Q: What does HSE06+SOC give for B substituting for Si in the film (site 2, 3 Ti and 3 Si neighbors) of the amorphous Ti0.50Si0.50/Si contact (wide sample 6)?
A: The segregation energy ΔE_seg vs. bulk is -1.20 eV and the electron Schottky barrier shift ΔφBn is 0.004 eV.